DFT results

Formula	Space group	System	Method	Remark	Result
ZrIrRhIn	I-4m2	substitutional copper impurity at the iridium site, substituted fraction x = 1/8	DFT (PBEsol)	-	mean density of states in a window of roughly ±0.4 eV centred on EF 0.381 states/eV per atom
Ag3AsO4	P-43n	Al substituting for Ag, 16.7% Al	optB88-vdW	doubtful: the average over energy may be far from the value at the Fermi level itself, and can even change the other way	mean density of states in a window of roughly ±0.4 eV centred on EF 0.282 states/eV per atom
D03 Cu₃Al	-	-	HISS	-	mean density of states in a window of roughly ±0.4 eV centred on EF 0.207 states/eV per atom
PtPd2Te4Se2	Cm	Cl substituting for Se (next to 3 Pd), 1 in 6	HSE06 hybrid DFT	doubtful: the average over energy may be far from the value at the Fermi level itself, and can even change the other way	mean density of states in a window of roughly ±0.4 eV centred on EF 0.267 states/eV per atom
Sc₃Ir₃Ge₂Si	P31m	substitutional palladium impurity at the iridium site, substituted fraction x = 1/9	HSE06 hybrid DFT	-	mean density of states in a window of roughly ±0.4 eV centred on EF 0.234 states/eV per atom
V7Ni	I4/mmm	Cu substituting for Ni, 1 in 4	DFT (PBEsol)	-	mean density of states in a window of roughly ±0.4 eV centred on EF 1.129 states/eV per atom
Ti5Cu3Al2	P3m1	neutral Al-on-Ti antisite (site 2 of 5), 40-atom cell	DFT (PBEsol)	-	mean density of states in a window of roughly ±0.4 eV centred on EF 0.799 states/eV per atom
Hf2Pt9Zn	P4/mmm	Cu substituting for Pt (site 2 of 4), 1 in 18	DFT (PBEsol)	-	mean density of states in a window of roughly ±0.4 eV centred on EF 0.420 states/eV per atom
Sn₃Ge₈C₃	Cm	neutral carbon monovacancy (site 1 of 3), cell size N_atoms = 42	DFT-LDA	-	mean density of states in a window of roughly ±0.4 eV centred on EF 0.173 states/eV per atom
Cr₂Co	I4/mmm	substitutional rhodium impurity at the cobalt site, substituted fraction x = 1/9	DFT-LDA	-	mean density of states in a window of roughly ±0.4 eV centred on EF 1.040 states/eV per atom
TaMo₇N₈	Cm	-	r²SCAN-L	-	mean density of states in a window of roughly ±0.4 eV centred on EF 0.422 states/eV per atom
PbSi₂	P3m1	neutral silicon monovacancy (site 6 of 8), cell size N_atoms = 36	DFT (PBEsol)	-	mean density of states in a window of roughly ±0.4 eV centred on EF 0.250 states/eV per atom
Sn₂Se₃	R-3m	neutral selenium monovacancy (3-fold site), cell size N_atoms = 35	DFT-LDA	-	mean density of states in a window of roughly ±0.4 eV centred on EF 0.382 states/eV per atom
Sr₂PtPd₃Ga₄	P-4m2	substitutional lead impurity at the gallium site (site 1 of 3), substituted fraction x = 1/16	rev-vdW-DF2	-	mean density of states in a window of roughly ±0.4 eV centred on EF 0.507 states/eV per atom
Mg₅Pt₆Ni	Immm	neutral boron interstitial, cell size N_atoms = 36	MVS	-	mean density of states in a window of roughly ±0.4 eV centred on EF 0.385 states/eV per atom
Cu6InSn	P-6m2	-	r2SCAN meta-GGA	-	mean density of states in a window of roughly ±0.4 eV centred on EF 0.280 states/eV per atom
Ca2Ta2Ni11Pd	I4/mmm	-	N12	-	mean density of states in a window of roughly ±0.4 eV centred on EF 0.789 states/eV per atom; mixing energy relative to CaTaPd₆ and CaTaNi₆ in the P4/mmm structure 37.87 meV/atom
YB6	Pm-3m	-	optB88-vdW	-	mean density of states in a window of roughly ±0.4 eV centred on EF 0.124 states/eV per atom
Ba₂Pd₄ZnAs₃	P-4m2	neutral zinc on the arsenic site (4-fold site), cell size N_atoms = 30	HSE06 hybrid DFT	-	mean density of states in a window of roughly ±0.4 eV centred on EF 0.416 states/eV per atom
Hf2TiRh2NiAl3	Amm2	neutral Rh vacancy, 27-atom cell	HSE06 hybrid DFT	-	mean density of states in a window of roughly ±0.4 eV centred on EF 0.363 states/eV per atom
TiTa2NbC4	P4/mmm	neutral Nb-on-Ti antisite, 32-atom cell	HSE06 hybrid DFT	-	mean density of states in a window of roughly ±0.4 eV centred on EF 0.268 states/eV per atom
Co₂Pd	P-62m	-	optPBE-vdW	-	mean density of states in a window of roughly ±0.4 eV centred on EF 1.016 states/eV per atom; degree of spin polarisation around EF -72.65 %; highest spin moment of any atom 1.808 μB
Pd₂Cu₂Sn	C2/m	substitutional platinum impurity at the palladium site, substituted fraction x = 1/12	DFT-LDA	-	mean density of states in a window of roughly ±0.4 eV centred on EF 0.379 states/eV per atom
Cr2NbMoN4	P3m1	neutral N interstitial, 32-atom cell	r2SCAN meta-GGA	doubtful: the cells may be in different spin or electronic states, so their differences needn't come from the stated change	mean density of states in a window of roughly ±0.4 eV centred on EF 0.380 states/eV per atom; net magnetic moment of the simulation cell (spin only) 8.571 μB